Calculations on cubic Ta(111) grown on rhombohedral RbDyS2(0001) with r2SCAN+rVV10 (remark: this method failed a lab check: work of separation) yield a separation work of 0.299 J/m^2.

Calculations on F-43m AlP(110) on Fm-3m PbTe(110) with r2SCAN+rVV10 yield a separation work of 0.583 J/m^2, a minimum distance across the interface d_min of 2.70 Å and an interface dipole of 0.927 eV.

Calculations on tetragonal In2S3(001) grown on trigonal AgScSe2(10-14) with r2SCAN+rVV10 yield a separation work of 0.678 J/m^2, a minimum distance across the interface d_min of 2.48 Å and an interface dipole of 0.135 eV.

Calculations on triclinic HfZrO4(101) [baddeleyite (-101)] grown on tetragonal RuIn3(101), fit 4 with r2SCAN+rVV10 yield a separation work of 1.37 J/m^2, a minimum distance across the interface d_min of 2.24 Å and an interface dipole of -0.585 eV.

With r2SCAN+rVV10, we obtain for P-4m2 HgCdTe2(100) [zincblende (110)] on F-43m BAs(110), fit 2 a separation work of 0.736 J/m^2, a minimum distance across the interface d_min of 2.38 Å and an interface dipole of -0.774 eV.

Calculations on cubic Rb2TeCl6(110) grown on tetragonal BaTiO3(110) with r2SCAN+rVV10 yield a separation work of 0.791 J/m^2, a minimum distance across the interface d_min of 1.89 Å and an interface dipole of 0.179 eV.

With r2SCAN+rVV10, we obtain for hexagonal Co(10-10) grown on hexagonal CuI(10-10) (remark: this method failed a lab check: work of separation) a separation work of 1.62 J/m^2.

Calculations on P-3m1 Sm2O2Se(01-11) on Pmc21 AlInN2(100) [wurtzite (11-20)] with r2SCAN+rVV10 yield a separation work of 1.72 J/m^2, a minimum distance across the interface d_min of 1.82 Å and an interface dipole of -1.32 eV.

Calculations on P-3m1 SrMg2Bi2(10-11) on Pm-3m SrTiO3(110) with r2SCAN+rVV10 yield a separation work of 0.997 J/m^2, a minimum distance across the interface d_min of 1.95 Å and an interface dipole of -0.105 eV.

With r2SCAN+rVV10, we obtain for orthorhombic BiTi8O7(010) grown on hexagonal Cd(0001) a separation work of 0.950 J/m^2, a minimum distance across the interface d_min of 2.87 Å and a contact potential difference Φ(BiTi8O7) − Φ(Cd) of -0.736 eV.

Calculations on cubic RuS2(100) grown on cubic Si(100) with r2SCAN+rVV10 yield a separation work of 1.75 J/m^2, a minimum distance across the interface d_min of 2.40 Å and an interface dipole of -0.0891 eV.

Calculations on cubic V3Ge(110) grown on cubic SrHg(110) with r2SCAN+rVV10 yield a separation work of 2.13 J/m^2, a minimum distance across the interface d_min of 2.68 Å and a contact potential difference Φ(V3Ge) − Φ(SrHg) of 0.836 eV.

With r2SCAN+rVV10, we obtain for the V2C(111)–Ag(111) interface an ideal work of separation (W_sep) of 2.36 J/m^2, an adhesion energy W_ad (capped at twice the metal's surface energy) of 2.36 J/m^2, a contact angle θ of 24.8 deg and a separation between the metal and substrate slabs of 1.66 Å.

With r2SCAN+rVV10, we obtain for Fm-3m Ag(110) on P61 In2Se3(10-10) (remark: this method failed a lab check: work of separation) a separation work of 1.11 J/m^2.

Calculations on tetragonal Bi2OS2(001) grown on cubic BaSnO3(100) with r2SCAN+rVV10 yield a separation work of 1.51 J/m^2, a minimum distance across the interface d_min of 2.55 Å and an interface dipole of 0.189 eV.

Calculations on monoclinic Cu6Sn5(110) grown on cubic SrS(100) with r2SCAN+rVV10 (remark: this method failed a lab check: work of separation) yield a separation work of 0.745 J/m^2.

Calculations on cubic TmAu(110) grown on cubic TiRe(110) with r2SCAN+rVV10 yield a separation work of 3.37 J/m^2, a minimum distance across the interface d_min of 2.79 Å and a contact potential difference Φ(TmAu) − Φ(TiRe) of -1.27 eV.

With r2SCAN+rVV10, we obtain for P4/mmm MnGa(101) on P42/mnm CrO2(101) a separation work of 2.34 J/m^2, a minimum distance across the interface d_min of 1.81 Å and a contact potential difference Φ(MnGa) − Φ(CrO2) of -1.31 eV.

With r2SCAN+rVV10, we obtain for Fm-3m Pt(111) on Fm-3m K2Pt(111) (remark: this method failed a lab check: work of separation) a separation work of 1.67 J/m^2.

With r2SCAN+rVV10, we obtain for cubic Cu(111) grown on hexagonal Hf2S(0001) a separation work of 3.95 J/m^2, a minimum distance across the interface d_min of 2.51 Å and a contact potential difference Φ(Cu) − Φ(Hf2S) of 0.415 eV.

Calculations on tetragonal ZrSiSe(001) grown on cubic SrO(100) with r2SCAN+rVV10 (remark: this method failed a lab check: work of separation) yield a separation work of 0.496 J/m^2.

With r2SCAN+rVV10, we obtain for hexagonal La(0001) grown on hexagonal MoS2(0001) (remark: this method failed a lab check: work of separation) a separation work of 1.44 J/m^2.

Calculations on P63/mmc Ta3AlC2(0001) on Fm-3m YP(100) with r2SCAN+rVV10 yield a separation work of 2.82 J/m^2, a minimum distance across the interface d_min of 2.57 Å and a contact potential difference Φ(Ta3AlC2) − Φ(YP) of 1.06 eV.

Calculations on trigonal Ta2C(01-11) grown on TaN(10-10) (P-6m2) with r2SCAN+rVV10 yield a separation work of 3.19 J/m^2, a minimum distance across the interface d_min of 2.08 Å and a contact potential difference Φ(Ta2C) − Φ(TaN) of -0.950 eV.